Calculated properties

## isolated system of one neutral lithium atom and one neutral scandium atom, unrestricted formalism, lowest electronic state obtained
scalar-relativistic r2SCAN results
net number of unpaired spins (0.07 Å apart): 6
net number of unpaired spins (0.1 Å apart): 4
net number of unpaired spins (0.125 Å apart): 4
net number of unpaired spins (0.15 Å apart): 4
net number of unpaired spins (0.2 Å apart): 2
net number of unpaired spins (0.25 Å apart): 2

## Me-amd* + SiI* formation from SiIN(C(CH3)(NCH3))(CH3)* on (111)-oriented, Si-terminated NiSi2, Me-amd: N,N'-dimethylacetamidinate
RPBE//rev-vdW-DF2 results
remark: a lower path, on which other bonds change too, may exist
activation barrier from the adsorbed reactant: 0.86 eV

## isolated system of one neutral phosphorus atom and one neutral cadmium atom, lowest state found, impact parameter b = 0, vs. Ecm
scalar-relativistic MP2 results
remark: not checked against measurements
distance of closest approach (at 3000 eV): 0.3749 Å

## single Ru atom on freestanding pristine monolayer 1T-SnS2, at the relaxed adatom position
r2SCAN+rVV10 results
Bader charge of Ru: 0.37 e
Hirshfeld moment of Ru: 0.00 μB
net spin moment: 0 μB
shortest Ru-S distance: 2.21 Å
shortest Ru-Sn distance: 2.47 Å

## amorphous multicomponent oxide with In, Ga and Zn cations in a mole ratio of 4:2:3, O atom (bonded to 1 In, 1 Ga and 1 Zn at 1.85 to 2.15 Å), defect-free, melt-quenched sample 6
LAK on r2SCAN geometries results
remark: such values missed their lab check; a learned potential made the glass
quadrupole coupling C_Q of ¹⁷O: 3.49 MHz

## prereaction complex for gas-phase formation of Pt(NH2NH)Cl(CO)2 and HCl from PtCl2(CO)2 and N2H4 by protonolysis, spin-zero state
ωB97X-D3(BJ) results
entropy at 298 K and 1 bar relative to the separated reactants: -136.2 J/(mol K)
total Hirshfeld charge on the first reactant's atoms: -0.01 e

## reaction AsO2Cl(g) + e⁻ → AsOCl(g) + O⁻(g)
CCSD(T)//ωB97X-D3(BJ) results
remark: not checked against measurements
thermochemical threshold energy at 0 K: 1.50 eV

## MoF5(g) + 5/2 HCHO(g) → Mo(s) + 5/2 CO(g) + 5 HF(g)
ωB97M-V with measured sublimation enthalpies results
remark: this method missed its lab check
reaction enthalpy at 298 K: -0.56 eV

## HfF4(100), reaction Hf* + 4 F* + 2 Ga(NMe2)3(g) → Hf vacancy + HfF2(NMe2)2(g) + 2 GaF(NMe2)2(g) at a top Hf atom (originally bonded to 6 F), surface unit cell of 1.52 nm²
rev-vdW-DF2//r2SCAN+rVV10 results
remark: r2SCAN+rVV10 missed its lab check on which materials etch
overall reaction energy per atom removed: 3.47 eV

## reaction Al(CH3CH(CH2)CH3)2(CH2CHCH2)* → Al(CH3CH(CH2)CH3)2* + CH2CHCH2* on Al/Co-terminated CoAl(110)
harmonic transition-state theory on RPBE//rev-vdW-DF2 results
remark: no saddle, as the path falls straight to the products
log10 of the backward rate constant in s⁻¹ (300 °C, per site at unit coverages): 11.3
log10 of the reaction probability per collision from the gas (300 °C): 0.0

## the gas-phase ion-pair formation e⁻ + GaCl2(OCH2CF3) → GaCl2⁻ + OCH2CF3⁺ (rearranged) + e⁻
B2GP-PLYP-D3(BJ)//ωB97X-D3(BJ) results
remark: not checked against measurements
thermochemical threshold energy at 0 K: 8.63 eV

## the aqueous cleavage of the Si-O bond of Si(OH)2-O in the ring Si(OH)2O(Si(OH)2O)2 (a cluster model of strained SiO2) by HF, 3 further explicit waters, etchant at 1 mol/L, associative path
ωB97M-V/C-PCM//B3LYP-D4 results
remark: this method missed its lab check
Gibbs energy of the reactant complex relative to the separated reactants (25 °C): 9.5 kJ/mol
Gibbs energy of the first transition state relative to the separated reactants (Si-F forms and H transfer, 25 °C): 55.6 kJ/mol
Gibbs energy of the intermediate relative to the separated reactants (adduct, 25 °C): 44.8 kJ/mol
Gibbs energy of the second transition state relative to the separated reactants (Si-O breaks and H transfer, 25 °C): 46.6 kJ/mol
Gibbs energy of the product complex relative to the separated reactants (25 °C): -3.6 kJ/mol

## gas-phase dissociation CaMe → Ca + CH3
B2GP-PLYP-D3(BJ)//ωB97X-D3(BJ) results
remark: not checked against measurements
bond dissociation energy at 0 K: 1.36 eV

## a-InGaO (In:Ga = 1:5), O atom (bonded to 2 In and 2 Ga; 3.18 Å from the defect) at an O vacancy (charge +2; the missing O was bonded to 3 Ga; nearest metals Ga at 1.7 Å, Ga at 2.1 Å, Ga at 2.2 Å, Ga at 2.4 Å and Ga at 3.2 Å)
HSE06 on r2SCAN geometries results
remark: such values missed their lab check; a learned potential made the glass
quadrupole coupling C_Q of ¹⁷O: 2.05 MHz

## rock salt Ga0.75Sc0.25N with La on 2.08% of the cation sites, stress-free, one quasi-random Ga35Sc12LaN48 cell
r2SCAN+rVV10 results
remark: not checked against measurements
lattice constant a: 4.322 Å

## aqueous-phase scission by HCl of the Ga–N linkage in the [Ga(OH)3–NH2]⁻ cluster representing GaN in basic solution, microsolvated by 3 additional H2O, c(preassociated etchant) = 1 mol/L, entering ligand first adds to the metal center
LC-ωPBE-D3(BJ)/SMD//B3LYP-D4 results
remark: this method missed its lab check; the metal has fewer neighbors than in many solids, so may react far more easily than its film; the metal may hold too few waters; ωB97M-V's barriers on metals are below measured ones
Gibbs energy barrier at 25 °C (largest rise from the reactants or any minimum reached first): 36.5 kJ/mol
log10 of the Eyring rate per bond in s⁻¹ (25 °C, 1 mol/L of preassociated etchant): 6.4

## clean ruthenium (0001) surface, bis(2,4-dimethylpentadienyl)ruthenium adsorbed on a full inhibitor layer of aniline (bound by aniline → C6H6N* + ½ H2; 1.9 per nm²), 1.57 nm² surface unit cell
transition-state theory on rev-vdW-DF2//r2SCAN+rVV10 results
remark: not checked against measurements; with estimated vibrations
Arrhenius activation energy of molecular desorption (250 °C): 0.80 eV
log10 of the rate constant of molecular desorption in s⁻¹ (150 °C): 9.4
log10 of the rate constant of molecular desorption in s⁻¹ (250 °C): 11.3
log10 of the rate constant of molecular desorption in s⁻¹ (350 °C): 12.5

## low-density amorphous structure of InGaZnO4 at 5.24 grams per cubic centimetre, O atom (bonded to 2 In and 1 Ga; 3.50 Å from the defect) at an O vacancy (charge 0; the missing O was bonded to 3 In and 1 Zn; nearest metals In at 1.5 Å, In at 2.0 Å, Zn at 2.8 Å, In at 2.8 Å and In at 3.3 Å)
r²SCAN results
remark: not checked against measurements; a learned potential made the glass; with the core hole its sign may differ
initial-state O 1s binding-energy shift (relative to its element's mean in the defect-free film): 0.19 eV
initial-state O 1s binding-energy shift (relative to the same atom without the defect): -0.05 eV

## reaction GeBrI(g) + e⁻ → GeI⁻(g) + Br(g)
PBE0-D3(BJ)//ωB97X-D3(BJ) results
remark: not checked against measurements
thermochemical threshold energy at 0 K: 1.87 eV

## gaseous HfCl3(OCH2CF3), name: trichloro(2,2,2-trifluoroethoxo)hafnium
ωB97M-V//ωB97X-D3(BJ) results
change in the cation's energy on relaxing from the neutral's geometry (the cation is rearranged): -1.02 eV
change in the anion's energy on relaxing from the neutral's geometry: -0.94 eV

## the gas-phase dissociative electron attachment e⁻ + iPrNH2 → NHiPr + H⁻, parent molecule: isopropylamine
PBE0-D3(BJ)//ωB97X-D3(BJ) results
remark: not checked against measurements
thermochemical threshold energy at 0 K: 3.51 eV

## bare Cu(111), reaction RuO4 → RuO4* (between the inhibitors) at a full inhibitor layer of benzotriazole (bound by benzotriazole → C6H4N3* + ½ H2; 4.7 per nm²), 1.48 nm² cell
r2SCAN+rVV10 results
remark: not checked against measurements; the inhibitors move aside, over an unknown barrier
reaction energy (from the separated reactants to the adsorbed products): -3.14 eV

## β-silicon nitride, O at an interstitial site adjacent to O at an interstitial site, charge 0, C1 symmetry, local vibrational mode: the highest of 2 found about its light atoms, mainly a stretch of N-N
PBEsol at r2SCAN's lattice results
remark: further local modes may be missing
harmonic wavenumber: 1561 cm-1

## tetragonal (P42/nmc) ZrO2:Ba with Ba at a cation-site fraction of 3.12% and compensating V_O at an O-site fraction of 1.56%, film constrained in plane to the (111) net of the polar phase, biaxially strained by +1%, own lowest-energy orientation, alloy modeled by one Zr31BaO63 SQS
HSE06 on r2SCAN+rVV10 geometries results
remark: not checked against measurements; the tetragonal cell is distorted, and is tetragonal only on average
calculated band gap (counting any defect levels): 5.21 eV

## H-passivated Si(001)-2×1, except at the reaction site, with a single C atom in the closest non-bonded top-layer site of the same type, reaction Si2H6(g) → SiH3* + SiH3* (dissociative adsorption) at the two atoms of one dimer (bare Si and bare Si), surface cell area 2.36 nm²
r2SCAN+rVV10 results
zero-point correction to the activation barrier (from the adsorbed state): 0.00 eV
zero-point correction to the transition-state energy (relative to the separated reactants): 0.03 eV
zero-point correction to the adsorption energy before reaction: 0.04 eV
zero-point correction to the reaction energy (from the separated reactants to the product): 0.04 eV

## one Pt atom filling a single Si vacancy in the top atomic layer of the Si-terminated (10-12) facet of TaSi2
BEEF-vdW on rescaled rev-vdW-DF2 geometries results
remark: the same calculation in rev-vdW-DF2 missed its lab check on pure metals
substitution energy (Pt taken from solid Pt, Si returned to solid Si): 0.60 eV
segregation energy (from the like site 4.2 Å deep, negative if this site is favored): -0.43 eV

## Y3Cu4Sn4 in Immm, r2SCAN structure, axes a < b < c
r2SCAN with spin–orbit coupling results
ballistic conductance per area (across the (001) plane): 0.171 ×10¹⁵ S/m²
ballistic conductance per area (across the (100) plane): 0.263 ×10¹⁵ S/m²
ballistic conductance per area (across the (010) plane): 0.197 ×10¹⁵ S/m²
ballistic conductance per area (across the (110) plane): 0.262 ×10¹⁵ S/m²
ballistic conductance per area (across the (101) plane): 0.260 ×10¹⁵ S/m²
ballistic conductance per area (across the (011) plane): 0.200 ×10¹⁵ S/m²

## gas-phase dissociative ionization e⁻ + Hf(OtBu)2 → Hf(OtBu) + OtBu⁺ (rearranged) + 2 e⁻
r2SCAN-D4//ωB97X-D3(BJ) results
remark: not checked against measurements
thermochemical threshold energy at 0 K: 10.93 eV

## monoclinic zirconia, As substitutional on Zr
HSE06 results
remark: the host's gap may be too narrow; this method missed its lab check
transition level above valence band (+1/-1): 2.37 eV
transition level below conduction band (+1/-1): 2.90 eV

## amorphous HfO2 with 6.7 OH/nm², iodoethane adsorbed, lateral cell area 1.19 nm², under 10 Pa of gas
transition-state theory on rev-vdW-DF2//r2SCAN+rVV10 results
remark: not checked against measurements; one patch of a glass that a learned potential made
log10 of the equilibrium fractional coverage by the intact molecule, ignoring reactions (250 °C): -6.2

## ZnO (zinc oxide), Ag at an interstitial site
r2SCAN with HSE06 band edges results
remark: a lower state may be missing
highest stable charge: 1 e
lowest stable charge: 0.00 e

## Pt2Al3 in P-3m1, trigonal, Al interstitial
GGA-PBEsol results
remark: not checked against measurements
effective formation energy (stoichiometric crystal at 300 °C): 1.21 eV